First-principles data

We ran DFT (r2SCAN) on Sc2Pt3In2 (C2/m) and found that its imaginary part of the interband dielectric function at 3 eV is 12 and its imaginary part of the interband dielectric function at 5 eV is 11. When MnCo2PtN (P4/mmm) is calculated with DFT (r2SCAN), the imaginary part of the interband dielectric function at 3 eV is 16 and the imaginary part of the interband dielectric function at 5 eV is 10. When Zr2RhGa (P21/m) is calculated with DFT (r2SCAN), the imaginary part of the interband dielectric function at 3 eV is 14 and the imaginary part of the interband dielectric function at 5 eV is 10. We ran DFT (r2SCAN) on VCoIrZn (F-43m) and found that its imaginary part of the interband dielectric function at 0.5 eV is 38, its imaginary part of the interband dielectric function at 0.75 eV is 32, its imaginary part of the interband dielectric function at 1 eV is 35, its imaginary part of the interband dielectric function at 1.25 eV is 27, its imaginary part of the interband dielectric function at 1.5 eV is 26 and its imaginary part of the interband dielectric function at 2 eV is 43. When ordered Ba0.5Ca0.5PtGa2 (Amm2) is calculated with DFT (r2SCAN), the imaginary part of the interband dielectric function at 0.5 eV is 60, the imaginary part of the interband dielectric function at 0.75 eV is 42, the imaginary part of the interband dielectric function at 1 eV is 29, the imaginary part of the interband dielectric function at 1.25 eV is 23, the imaginary part of the interband dielectric function at 1.5 eV is 22 and the imaginary part of the interband dielectric function at 2 eV is 15. We ran DFT (r2SCAN) on Ru2GaGe (Fm-3m) and found that its imaginary part of the interband dielectric function at 3 eV is 13 and its imaginary part of the interband dielectric function at 5 eV is 6.8. We ran DFT (r2SCAN) on ZrNiRhGa (I-4m2) and found that its imaginary part of the interband dielectric function at 0.5 eV is 48, its imaginary part of the interband dielectric function at 0.75 eV is 31, its imaginary part of the interband dielectric function at 1 eV is 25, its imaginary part of the interband dielectric function at 1.25 eV is 24, its imaginary part of the interband dielectric function at 1.5 eV is 24 and its imaginary part of the interband dielectric function at 2 eV is 28. We ran DFT (r2SCAN) on Ni2As (P4/nmm) and found that its imaginary part of the interband dielectric function at 0.5 eV is 43, its imaginary part of the interband dielectric function at 0.75 eV is 35, its imaginary part of the interband dielectric function at 1 eV is 23, its imaginary part of the interband dielectric function at 1.25 eV is 23, its imaginary part of the interband dielectric function at 1.5 eV is 21 and its imaginary part of the interband dielectric function at 2 eV is 15. We ran DFT (r2SCAN) on ZrIr2Pd (P4/mmm) and found that its imaginary part of the interband dielectric function at 3 eV is 29 and its imaginary part of the interband dielectric function at 5 eV is 12. We ran r2SCAN+rVV10 on USb (Pm-3m) and found that its imaginary part of the interband dielectric function at 0.5 eV is 36, its imaginary part of the interband dielectric function at 0.75 eV is 23, its imaginary part of the interband dielectric function at 1 eV is 27, its imaginary part of the interband dielectric function at 1.25 eV is 27, its imaginary part of the interband dielectric function at 1.5 eV is 23 and its imaginary part of the interband dielectric function at 2 eV is 20. When Sc5Zn2Bi (I4/mcm) is calculated with DFT (r2SCAN), the imaginary part of the interband dielectric function at 3 eV is 10 and the imaginary part of the interband dielectric function at 5 eV is 7.0. We ran DFT (r2SCAN) on ScCoIrB2 (I-4m2) and found that its imaginary part of the interband dielectric function at 0.5 eV is 37, its imaginary part of the interband dielectric function at 0.75 eV is 33, its imaginary part of the interband dielectric function at 1 eV is 18, its imaginary part of the interband dielectric function at 1.25 eV is 15, its imaginary part of the interband dielectric function at 1.5 eV is 14 and its imaginary part of the interband dielectric function at 2 eV is 20. When V5Mn4Co (P4/mmm) is calculated with DFT (r2SCAN), the imaginary part of the interband dielectric function at 3 eV is 24 and the imaginary part of the interband dielectric function at 5 eV is 9.3. When LiSn (P2/m) is calculated with DFT (r2SCAN), the imaginary part of the interband dielectric function at 3 eV is 6.8 and the imaginary part of the interband dielectric function at 5 eV is 5.8. When CaLa2BiN (P4/mmm) is calculated with r2SCAN+rVV10, the imaginary part of the interband dielectric function at 0.5 eV is 31, the imaginary part of the interband dielectric function at 0.75 eV is 18, the imaginary part of the interband dielectric function at 1 eV is 14, the imaginary part of the interband dielectric function at 1.25 eV is 12, the imaginary part of the interband dielectric function at 1.5 eV is 6.2 and the imaginary part of the interband dielectric function at 2 eV is 2.1. When Zr8CN2 (C2/m) is calculated with DFT (r2SCAN), the imaginary part of the interband dielectric function at 3 eV is 12 and the imaginary part of the interband dielectric function at 5 eV is 8.1. We ran DFT (r2SCAN) on La3Au4Zn4 (Immm) and found that its imaginary part of the interband dielectric function at 0.5 eV is 94, its imaginary part of the interband dielectric function at 0.75 eV is 65, its imaginary part of the interband dielectric function at 1 eV is 40, its imaginary part of the interband dielectric function at 1.25 eV is 25, its imaginary part of the interband dielectric function at 1.5 eV is 18 and its imaginary part of the interband dielectric function at 2 eV is 12. When ZrCrAs (P-62m) is calculated with DFT (r2SCAN), the imaginary part of the interband dielectric function at 3 eV is 13 and the imaginary part of the interband dielectric function at 5 eV is 9.5. We ran DFT (r2SCAN) on ordered Hf0.5Ti0.5Pd2 (C2/m) and found that its imaginary part of the interband dielectric function at 3 eV is 20 and its imaginary part of the interband dielectric function at 5 eV is 11. We ran r2SCAN+rVV10 on Ba6As3O2 (I4/mmm) and found that its imaginary part of the interband dielectric function at 0.5 eV is 12, its imaginary part of the interband dielectric function at 0.75 eV is 4.8, its imaginary part of the interband dielectric function at 1 eV is 2.8, its imaginary part of the interband dielectric function at 1.25 eV is 1.1, its imaginary part of the interband dielectric function at 1.5 eV is 0.03 and its imaginary part of the interband dielectric function at 2 eV is 1.1. When YRuRhSn (F-43m) is calculated with DFT (r2SCAN), the imaginary part of the interband dielectric function at 0.5 eV is 42, the imaginary part of the interband dielectric function at 0.75 eV is 42, the imaginary part of the interband dielectric function at 1 eV is 35, the imaginary part of the interband dielectric function at 1.25 eV is 32, the imaginary part of the interband dielectric function at 1.5 eV is 28 and the imaginary part of the interband dielectric function at 2 eV is 15. We ran DFT (r2SCAN) on YZrMo4 (F-43m) and found that its imaginary part of the interband dielectric function at 3 eV is 17 and its imaginary part of the interband dielectric function at 5 eV is 10. When VNi6Ge (P4/mmm) is calculated with DFT (r2SCAN), the imaginary part of the interband dielectric function at 0.5 eV is 47, the imaginary part of the interband dielectric function at 0.75 eV is 68, the imaginary part of the interband dielectric function at 1 eV is 61, the imaginary part of the interband dielectric function at 1.25 eV is 65, the imaginary part of the interband dielectric function at 1.5 eV is 57 and the imaginary part of the interband dielectric function at 2 eV is 34. We ran DFT (r2SCAN) on Sr2Pd4Sn3 (Cmce) and found that its imaginary part of the interband dielectric function at 3 eV is 7.5 and its imaginary part of the interband dielectric function at 5 eV is 6.3. We ran DFT (r2SCAN) on YAu3Al (P21/m) and found that its imaginary part of the interband dielectric function at 3 eV is 10 and its imaginary part of the interband dielectric function at 5 eV is 7.2. We ran DFT (r2SCAN) on La2Au4ZnSn (P-3m1) and found that its imaginary part of the interband dielectric function at 3 eV is 10 and its imaginary part of the interband dielectric function at 5 eV is 6.8. We ran DFT (r2SCAN) on BiGaO4 (Cmmm) and found that its imaginary part of the interband dielectric function at 0.5 eV is 0.06, its imaginary part of the interband dielectric function at 0.75 eV is 0.76, its imaginary part of the interband dielectric function at 1 eV is 1.5, its imaginary part of the interband dielectric function at 1.25 eV is 1.6, its imaginary part of the interband dielectric function at 1.5 eV is 1.6 and its imaginary part of the interband dielectric function at 2 eV is 2.0. When MnNi6Ge (P4/mmm) is calculated with DFT (r2SCAN), the imaginary part of the interband dielectric function at 3 eV is 13 and the imaginary part of the interband dielectric function at 5 eV is 7.5. When TiCuZnGa (Pmmm) is calculated with DFT (r2SCAN), the imaginary part of the interband dielectric function at 3 eV is 12 and the imaginary part of the interband dielectric function at 5 eV is 13. We ran DFT (r2SCAN) on ScPd4Ga2Al (R-3m) and found that its imaginary part of the interband dielectric function at 0.5 eV is 73, its imaginary part of the interband dielectric function at 0.75 eV is 25, its imaginary part of the interband dielectric function at 1 eV is 14, its imaginary part of the interband dielectric function at 1.25 eV is 12, its imaginary part of the interband dielectric function at 1.5 eV is 13 and its imaginary part of the interband dielectric function at 2 eV is 12. We ran DFT (r2SCAN) on Tb2Ir3Ge5 (Ibam) and found that its imaginary part of the interband dielectric function at 3 eV is 14 and its imaginary part of the interband dielectric function at 5 eV is 11. When YRh (Cmcm) is calculated with DFT (r2SCAN), the imaginary part of the interband dielectric function at 0.5 eV is 51, the imaginary part of the interband dielectric function at 0.75 eV is 48, the imaginary part of the interband dielectric function at 1 eV is 45, the imaginary part of the interband dielectric function at 1.25 eV is 37, the imaginary part of the interband dielectric function at 1.5 eV is 32 and the imaginary part of the interband dielectric function at 2 eV is 25.